Calculated properties

With r2SCAN, we obtain for CrPtRh in C2/m an elastic constant C46 of 15.7 GPa.
With r2SCAN, we obtain for HfSi4TiZr4 in P4/m an elastic constant C11 of 285 GPa, an elastic constant C12 of 65.4 GPa, an elastic constant C13 of 89.4 GPa, an elastic constant C33 of 216 GPa, an elastic constant C44 of 122 GPa and an elastic constant C66 of 87.4 GPa.
Calculations on As2La6P3Sb in C2/m with r²SCAN+rVV10 yield an elastic constant C46 of -8.9 GPa.
Calculations on CaLa in P4/nmm with r2SCAN yield an elastic constant C11 of 42.0 GPa, an elastic constant C12 of 2.4 GPa, an elastic constant C13 of 15.6 GPa, an elastic constant C33 of 30.0 GPa, an elastic constant C44 of 18.8 GPa and an elastic constant C66 of 6.3 GPa.